{"formula": "Ca₄Ru₄BC₃", "sg": "I4mm, tetragonal", "xc": "PBEsol", "bulk modulus B [GPa]": 57}
{"formula": "Ti-Fe-Al compound Ti₄Fe₅Al", "sg": "P4/mmm, tetragonal", "case": "(110)-oriented surface, 6.2 Å film", "xc": "PBEsol", "density of states within about 0.2 eV of the Fermi energy [states/eV per atom]": 1.121, "near-E_F spin polarization [%]": -51.18, "max. atomic spin moment m_s [μ_B]": 1.456}
{"formula": "La-Ru-Pt-Pd compound La₆RuPt₂Pd", "sg": "R3, rhombohedral", "xc": "r²SCAN", "density of states within about 0.4 eV of the Fermi energy [states/eV per atom]": 0.781}
{"formula": "PdNiGe", "sg": "P4/nmm", "case": "neutral Pd-on-Ni antisite, 24-atom cell", "xc": "r²SCAN", "mean radial displacement of the defect's first coordination shell (positive outward) [angstrom]": 0.046, "largest displacement of a host atom [angstrom]": 0.078}